Y$_{3}$ScIn$_{2}$N$_{6}$ (space group Pmmm) was studied in HSE06 (remark: doubtful: it includes the strain energy of another functional's geometry), where its alloy formation enthalpy from the Pmmm parent compounds YScN$_{2}$ and YInN$_{2}$ equals 15.70 meV atom⁻¹.